First-principles data

tetragonal ScAu4 in I4/m by DFT-r2SCAN -> hyperbolic bandwidth 0.00 eV, average imaginary part of the interband relative permittivity (800–2500 nm) 18
tetragonal CaCo2Ga2 in I4/mmm by DFT-r2SCAN -> hyperbolic bandwidth 0.00 eV, average imaginary part of the interband relative permittivity (800–2500 nm) 39
tetragonal Ti2Pd9Ag in P4/mmm by DFT-r2SCAN -> hyperbolic bandwidth 0.00 eV, average imaginary part of the interband relative permittivity (800–2500 nm) 34
tetragonal MnNi5Si in P4/mmm by DFT-r2SCAN -> hyperbolic bandwidth 0.00 eV, average imaginary part of the interband relative permittivity (800–2500 nm) 31
HfZrP2 in P63mc by DFT-r2SCAN -> hyperbolic bandwidth 0.00 eV, average imaginary part of the interband relative permittivity (800–2500 nm) 34
monoclinic Rh3PtB2 in Pm by DFT-r2SCAN -> hyperbolic bandwidth 0.00 eV, average imaginary part of the interband relative permittivity (800–2500 nm) 43
tetragonal Ca2AgAu4Ge3 in P-4m2 by DFT-r2SCAN -> hyperbolic bandwidth 0.00 eV, average imaginary part of the interband relative permittivity (800–2500 nm) 31
monoclinic SrHf4S8 in C2/m by r2SCAN+rVV10 -> hyperbolic bandwidth 1.13 eV, average imaginary part of the interband relative permittivity (800–2500 nm) 0.48
orthorhombic Zr3Ti in Imm2 by DFT-r2SCAN -> hyperbolic bandwidth 0.00 eV, average imaginary part of the interband relative permittivity (800–2500 nm) 48
orthorhombic La3MgO in Pmmm by r2SCAN+rVV10 -> hyperbolic bandwidth 0.00 eV, average imaginary part of the interband relative permittivity (800–2500 nm) 35
tetragonal Ti2NbPd in P4/mmm by DFT-r2SCAN -> hyperbolic bandwidth 0.00 eV, average imaginary part of the interband relative permittivity (800–2500 nm) 51
rhombohedral YPt4GaAl2 in R-3m by DFT-r2SCAN -> hyperbolic bandwidth 0.00 eV, average imaginary part of the interband relative permittivity (800–2500 nm) 36
monoclinic Mg8Ir2Au in C2/m by DFT-r2SCAN -> hyperbolic bandwidth 0.00 eV, average imaginary part of the interband relative permittivity (800–2500 nm) 39
tetragonal TiRhAuZn in P4mm by DFT-r2SCAN -> hyperbolic bandwidth 0.00 eV, average imaginary part of the interband relative permittivity (800–2500 nm) 46
Ba2PdAu3Zn4 in P-4m2 by DFT-r2SCAN -> hyperbolic bandwidth 0.00 eV, average imaginary part of the interband relative permittivity (800–2500 nm) 36
monoclinic Y8NiSn2 in C2/m by DFT-r2SCAN -> hyperbolic bandwidth 0.00 eV, average imaginary part of the interband relative permittivity (800–2500 nm) 34
Li4Ca5Pt4 in I4/m by DFT-r2SCAN -> hyperbolic bandwidth 0.00 eV, average imaginary part of the interband relative permittivity (800–2500 nm) 34
GdFe4B in P6/mmm by DFT-r2SCAN -> hyperbolic bandwidth 0.00 eV, average imaginary part of the interband relative permittivity (800–2500 nm) 36
Y3Au4Zn7 in C2/m by DFT-r2SCAN -> hyperbolic bandwidth 0.00 eV, average imaginary part of the interband relative permittivity (800–2500 nm) 49
trigonal Ca3YAl8 in P3m1 by DFT-r2SCAN -> hyperbolic bandwidth 0.00 eV, average imaginary part of the interband relative permittivity (800–2500 nm) 43
Li2Ta3N5 in C2/m by DFT-r2SCAN -> hyperbolic bandwidth 0.43 eV, average imaginary part of the interband relative permittivity (800–2500 nm) 20
tetragonal La2PtCu3Sn4 in P-4m2 by DFT-r2SCAN -> hyperbolic bandwidth 0.00 eV, average imaginary part of the interband relative permittivity (800–2500 nm) 30
orthorhombic NbVNiRh in Pmmm by DFT-r2SCAN -> hyperbolic bandwidth 0.00 eV, average imaginary part of the interband relative permittivity (800–2500 nm) 55
orthorhombic TiCu4Zn in Pmmm by DFT-r2SCAN -> hyperbolic bandwidth 0.00 eV, average imaginary part of the interband relative permittivity (800–2500 nm) 43
hexagonal ThNi2H2 in P6/mmm by DFT-r2SCAN -> hyperbolic bandwidth 0.00 eV, average imaginary part of the interband relative permittivity (800–2500 nm) 41
monoclinic Zr2Rh2Ga3 in C2/m by DFT-r2SCAN -> hyperbolic bandwidth 0.00 eV, average imaginary part of the interband relative permittivity (800–2500 nm) 28
Sr2Cu4AuGe3 in P-4m2 by DFT-r2SCAN -> hyperbolic bandwidth 0.00 eV, average imaginary part of the interband relative permittivity (800–2500 nm) 34
tetragonal Lu2BiO2 in I4/mmm by DFT-r2SCAN -> hyperbolic bandwidth 1.98 eV, average imaginary part of the interband relative permittivity (800–2500 nm) 3.3
orthorhombic BaAg6Zn6 in Immm by DFT-r2SCAN -> hyperbolic bandwidth 0.00 eV, average imaginary part of the interband relative permittivity (800–2500 nm) 50
tetragonal Ba2Pd3PtSn4 in P-4m2 by DFT-r2SCAN -> hyperbolic bandwidth 0.00 eV, average imaginary part of the interband relative permittivity (800–2500 nm) 37
hexagonal CaYNi8C2 in P6/mmm by DFT-r2SCAN -> hyperbolic bandwidth 0.00 eV, average imaginary part of the interband relative permittivity (800–2500 nm) 37
hexagonal ScNi4B in P6/mmm by DFT-r2SCAN -> hyperbolic bandwidth 0.00 eV, average imaginary part of the interband relative permittivity (800–2500 nm) 50